Computed values

## bare Al(111) surface, ordered monolayer of the amine C4H11N (R-NH2 → RNH2*, R = butyl)
rev-vdW-DF2 results
remark: not checked against measurements; a thicker slab binds a little more weakly; a small difference, which magnifies errors
energy change per molecule added on taking the packing density from 3.63 to 4.15 per nm² (negative if energy is released): -0.4 eV
energy change per molecule added on taking the packing density from 4.15 to 4.84 per nm² (negative if energy is released): -0.8 eV

## Si (silicon) (#227), Si-site Hf impurity at the 90-degree Shockley partial dislocation, Burgers vector 1/6⟨112⟩, line along ⟨110⟩, glide plane (111), core structure: glide set, with the double-period reconstruction, one defect per 15.4 Å of line
HSE06 on r²SCAN geometries results
remark: the same calculation in r2SCAN missed its lab check
defect–dislocation interaction energy at defect charge q = 0, with attraction counted as positive: 1.19 eV

## reconstructed β-Ga2O3(010) surface, free of adsorbates, recoil ejection of O from the surface, 9.368 eV recoil of the topmost O atom (2 O-Ga bonds to the surface) at 50° to the outward normal, random open azimuth, 1.37 nm² supercell, 0 K, one trajectory
r²SCAN molecular dynamics results
local magnetic moment in the atomic spheres of the O at 7.97 fs: 0.00 μB
local magnetic moment in the atomic spheres of the O at 17.2 fs: 0.68 μB
local magnetic moment in the atomic spheres of the O at 27.83 fs: 1.02 μB
local magnetic moment in the atomic spheres of the O at 43.35 fs: 1.28 μB
local magnetic moment in the atomic spheres of the O at 66.94 fs: 1.46 μB

## wurtzite gallium nitride (#186), manganese–hydrogen defect pair (Mn_Ga–H_i), net magnetization 4 μB (q = +1), 5 μB (q = 0)
DD-r²SCAN results
remark: such values missed their lab check
emission FWHM at 0 K for electron capture in charge state +1: 0.47 eV
luminescence band width at 0 K for capture of a hole by the defect with charge 0: 0.40 eV

## the aqueous cleavage of the Si-O bond of Si(CH3)2-O in the ring Si(CH3)2O(SiH2O) (a cluster model of a low-k organosilicate) by water, 3 further explicit waters, in pure water, associative path
ωB97M-V/SMD//B3LYP-D4 results
remark: this method missed its lab check
reactant-complex free energy at 25 °C, referenced to the free reactants: 24.3 kJ mol⁻¹
Gibbs energy of activation Δ‡G for TS1 measured from the isolated reactants (formation of the Si-O bond, 25 °C): 30.4 kJ mol⁻¹
Gibbs free energy of the intermediate (adduct) relative to the separated reactants at 25 °C: 27.7 kJ mol⁻¹
Gibbs free energy of TS2 (Si–O bond cleavage) relative to the separated reactants at 25 °C: 52.9 kJ mol⁻¹
ΔG of the product complex vs. separated reactants (25 °C): -79.4 kJ mol⁻¹

## amorphous indium gallium oxide with an atomic In:Ga ratio of 1:2, O atom (bonded to 1 In and 2 Ga; to 1 In and 3 Ga without the defect; 2.04 Å from the defect) at an O vacancy (charge +2; the missing O was bonded to 2 In and 1 Ga; nearest metals Ga at 2.2 Å, In at 2.5 Å, Ga at 2.5 Å, In at 2.9 Å and In at 3.5 Å)
r²SCAN results
remark: not checked against measurements; a learned potential made the glass; without the cell's charged background, about 0.2 eV higher per unit of positive charge; with the core hole its sign may differ
initial-state contribution to the O 1s binding energy shift from the average over O atoms in the defect-free film: -0.18 eV
initial-state O 1s core-level shift (CLS) from the same atom's binding energy in the pristine structure: -0.29 eV

## 4H-silicon carbide, magnesium–silicon defect pair (Mg_Si–Si_C), on the quasi-cubic site of C and the quasi-cubic site of Si, net spin 1 μB at charge -1 and 0 μB at charge -2
DD-r²SCAN results
remark: the pair isn't bound at some charges
(1-/2-) CTL above the VBM: 2.55 eV
(1-/2-) CTL below the CBM: 0.95 eV

## a shorted capacitor of wurtzite AlN (0001) between Ti-ended TiN(111) electrodes, 8 cation planes thick, rock-salt TiN strained to fit the film, abrupt single-domain model, with 1/3 N removed for each outermost cation at its top interface, polarized toward the top interface
RPBE on r²SCAN+rVV10 geometries results
remark: the same calculation in HSE06 missed its lab check; sensitive to spin
electron barrier Φe at the interface with negative bound polarization charge: 1.85 eV
electron injection barrier at the electrode to which the polarization points: 1.61 eV
hole injection barrier at the electrode from which the polarization points away: 2.48 eV
p-type Schottky barrier with polarisation pointing towards the interface: 2.73 eV

## pristine Si0.5Ge0.5(100) with buckled dimers in a p(2×2) arrangement, C atom (in C9H17HfN2; bonded to 3 H and N; one of 4 alike) of reacted HfCp(NMe2)3 (split into C9H17HfN2 (on Ge) and C2H6N (on Si)), surface coverage 0.82 nm⁻²
HSE06 ΔSCF on r²SCAN+rVV10 geometries results
remark: not checked against measurements; one random arrangement of the alloy; other products may be lower
C 1s CLS (reference: C bonded to 3 H and 1 N in CpHf(NMe2)3 gas): 0.31 eV

## reaction RhCp(CO)2* + O* → Rh(cyclo[CCHCHCHCH])(CO)2* + OH* on Rh(211) precovered with 7.9 O per nm², in-plane cell area 1.78 nm²
harmonic transition-state theory on RPBE//rev-vdW-DF2 results
remark: the layer rearranges into a higher form than its reference, and a lower one may exist; an adsorbate's ring lies on the surface, and has nearly left its metal; the barrier may be too high, as the path starts above the reactants' lowest state; may be too fast, as any rise to the separated fragments isn't counted
log10(kf/s⁻¹) at 200 °C, per site at unit coverages: -5.5
log10(kf/s⁻¹) at 300 °C, per site at unit coverages: -2.2
log10(kf/s⁻¹) at 400 °C, per site at unit coverages: 0.1

## reaction SiH2Cl2* → SiH2Cl* + Cl* on Si-terminated NbSi2(10-12) precovered with 3.9 N(CH3)2 per nm², in-plane cell area 1.53 nm²
harmonic transition-state theory on r²SCAN+rVV10//rev-vdW-DF2 results
remark: the same calculation in rev-vdW-DF2 missed its lab check on clean surfaces' barriers; the barrier may be far too high, as the path may not begin at the reactant's lowest pose; the layer rearranges into a higher form than its reference, and a lower one may exist; getting through the layer probably has a higher barrier; the saddle is mainly another motion than the bond's breaking; further bonds break past the saddle
log10(sr) at 300 °C, with sr the reactive sticking coefficient without blocking by the layer: -3.7

## clean RuO2(110) surface, etch step CH3F(g) → CH3 (on 1 Ru) + F (on 1 Ru) (CH3F breaking its C-F bond), surface area of 1.18 nm² per cell
transition-state theory on RPBE//r²SCAN+rVV10 results
remark: not checked against measurements; its electronic state is in doubt; r2SCAN+rVV10's magnetism here may be an artefact
log10 r (r in s⁻¹ per free site) from the gas phase at 1 Torr, 250 °C: -9.6
log10 r (r in s⁻¹ per free site) from the gas phase at 1 Torr, 600 °C: -4.4